Simulation summary

Compound, Symmetry, System, Functional, Remark, Result
silicon carbide, "P6₃mc, hexagonal", "C-site N at the C-core 30° partial (Shockley type, basal plane), 4H polytype, Burgers vector 1/3⟨1-100⟩, line along ⟨11-20⟩, glide plane (0001), core structure: glide set, with its core atoms paired along the line, one defect per 12.3 Å of line", r2SCAN meta-GGA, not checked against measurements, core-site defect level (0/-1) above bulk E_v 1.39 eV
Si, Fd-3m, "interstitial B at the perfect screw dislocation, Burgers vector 1/2⟨110⟩, line along ⟨110⟩, core structure: glide set, reconstructed with a double period, one defect per 15.4 Å of line", r2SCAN meta-GGA, not checked against measurements, ε(+1/-1) − E_VBM in the bulk 0.64 eV